| Crystal | Symmetry | Method | Cell volume per atom [Å³ per atom] |
|---|---|---|---|
| ordered Zn0.5Cd0.5Se | Cmmm | DFT-PBEsol | 26.5 |